Computed values

Within r2SCAN, for the best-conducting or the mean polarisation, Sc4SbS2 [Cmcm] (remark: above a zero of ε1 at 0.32 eV that is too damped to count) is found to have a lowest plasmon energy (best-conducting or mean polarization) of 17.24 eV.
Experimentally, SrAg2GeS4 (tetragonal) has a band gap of 1.73 eV. SrAg2GeS4 [I222] was studied in DFT-HSE06, where its calculated bandgap equals 1.4 eV.